Calculations on a Zn atom (bonded to 5 O at 2.05 to 2.22 Å) in amorphous In-Ga-Zn oxide (In:Ga:Zn = 4:2:3) (defect-free, quenched sample 2) with DFT-r2SCAN (remark: such values missed their lab check; a learned potential made the glass; the sign means little, as η is near 1) yield a ⁶⁷Zn NMR quadrupolar coupling parameter C_Q of -9.5 MHz and an electric field gradient asymmetry parameter of 0.94.
Calculations on wurtzite-structure Ga0.75Sc0.25N with 2.08% of its cation sites occupied by Y (zero stress, one Ga35Sc12YN48 special quasirandom structure (SQS), single-domain) with DFT (LDA) (remark: not checked against measurements) yield a piezoelectric tensor element e33 of 1.67 C m⁻², a piezoelectric tensor element e31 of -0.56 C m⁻², a piezoelectric tensor element e15 of -0.31 C m⁻² and an e31,f piezoelectric coefficient of a substrate-clamped film of -1.37 C m⁻².